Crystal  Space group  Case  Theory  Remark  Result
BaMgAu$_2$Ga  I-4m2  -  r²SCAN  -  DOS near E$_F$ (about ±0.2 eV) 0.507 states/eV per atom; Drude ħω_p (rms average over x, y and z) 4.611 eV; basal-plane Drude plasma energy ħω_p 5.141 eV; Drude plasma energy ħω_p along the c axis 3.304 eV; direction-averaged resistivity scaling figure of merit (ρ$_{0λ}$) 15.87 10⁻¹⁶ Ω m²; ρλ perpendicular to the c-axis 12.76 10⁻¹⁶ Ω m²
ZnAl$_4$Si  I4$_1$/amd  -  SevenNet-0 (machine-learned potential)  -  K$_0$ 76 GPa
Cu$_2$GeS$_2$Te  Imm2  pressure: 12 GPa  HSE06  -  computed lowest direct band-gap energy E$_{dir}$ 1.626 eV
Li$_3$AgCl$_4$  R3m  (0001) in-plane biaxial strain of -1%  PBEsol  -  volume per atom 21.2 Å^3/atom
ZrTi2CuCd2  I4/mmm  on the lattice of ZrTi2CuIn2  PBEsol+DMFT  -  highest long-lived on-site d-electron moment in the paramagnetic (PM) phase 0.798 μ_B; max. instantaneous d moment 1.868 μ_B; quasiparticle mass enhancement 1.537
Ta$_3$Mn$_3$Ir$_3$Al$_2$Tl  Imm2  -  HISS  -  computed lowest direct band-gap energy E$_{dir}$ 1.708 eV
ScAlPAs  R3m  +1% (11-20) biaxial strain, out-of-plane dimension fixed  PET-MAD-S 1.6 (machine-learned potential)  -  strain-induced change in total energy 2.371 meV per atom; half-trace of the in-plane stress tensor (compression negative) 1.541 GPa
Sc3N2  P-3m1  +0.5% biaxial strain in the (0001) plane  HSE06  -  lowest ω$_{opt}$(Γ) (< 0 if imaginary) 153.3 cm-1
Cs2RbInF6  Fm-3m  -  GW (G0W0@r²SCAN)  -  computed lowest direct band-gap energy E$_{dir}$ 9.469 eV
BeSe  P42/mnm  -2% uniaxial strain along [001]  r²SCAN  -  average lateral strain 0.517 %
Ni$_5$Al  Cmmm  -  PBEsol  -  formation energy from the elements -0.29 eV/atom
PbTe$_3$  P4/mmm  constrained to the SnTe$_3$ lattice  r²SCAN+SOC  doubtful  DOS near E$_F$ (about ±0.2 eV) 0.447 states/eV per atom
Ba$_2$ZnO$_3$  Cmc2$_1$  -  TASK  -  computed band gap 3.39 eV
Zr$_2$Hf$_3$Ir  R-3m  -  MACE-MPA-0 (machine-learned potential)  -  lowest ω$_{opt}$(Γ) (< 0 if imaginary) 59.02 cm-1
PbZnCd$_2$Se$_2$Te$_2$  Cm  -  r²SCAN  -  formation energy from the elements -0.57 eV/atom
HgCd$_3$O$_4$  Pmmm  -  HSE06  -  formation energy from the elements -0.79 eV/atom